Computed values

La-Mg-Zn compound La2MgZn6 (P-3m1, No. 164) by r2SCAN meta-GGA → elastic constant (C11) 75.8 GPa, elastic constant (C12) 45.8 GPa, elastic constant (C13) 51.1 GPa, elastic constant (C33) 97.6 GPa, elastic constant (C44) 26.9 GPa, elastic constant (C14) 17.8 GPa
RbMnP3O9 (Pnma, No. 62) by r²SCAN+U → quadrupole coupling size (Mn) 5.52 MHz, highest NQR line (Mn) 1.53 MHz